First-principles data

r2SCAN gives Al14GeTa2Zn3 [P2_1/m, monoclinic] a ratio of the second-greatest to the greatest of the three principal plasma energies of 0.99, a share of sunlight that a flat surface absorbs of 24 %, a transmittance of daylight through a film 10 nm thick of 9 %, a plasmonic quality −ε1/ε2 at 633 nm of 0.57, a reflectance at 633 nm of 75 % and a contrast of the reflectance between polarisations at 633 nm of 7 points.
r2SCAN predicts that GeNbSi5W2 [I4mm, tetragonal] has a density of 8.85 g/cm³, an energy above competing phases of 55 meV/atom, a cohesive energy of 5.81 eV/atom and a states at Fermi level of 0.20 per eV per atom.
r2SCAN gives AgP2 [P2_1/c, monoclinic] a bulk modulus of 72 GPa.
Boltzmann equation in PET-OMat, on a structure that the potential relaxed and DFT didn't gives K16Na2Ni9O18 [I4/mmm, tetragonal] (temperature: 300) a mean width of the phonons, as a share of their frequency, at 300 K by the Boltzmann equation in a learned potential of 12.80 %.